First-principles data

[hybrid DFT (HSE06)] BaMg(CO3)2 in R-3: calculated band gap = 6.25 eV
[r2SCAN+U+rVV10] C4H8MnN2O6 in C2/c: elastic constant (C46) = -1.9 GPa